Task: estimate the PET-OMat-S (machine-learned potential) result for tetragonal Ru4VHf5 in P4/mmm, no. 123 (remark: not the ground state).
Answer: elastic tensor component C44 69.28 GPa, Poisson's ratio (Hill) 0.294, vL (polycrystal) 4.649 km s⁻¹, aggregate shear-wave velocity VS 2.513 km s⁻¹ and Debye temperature from elastic constants 323.2 K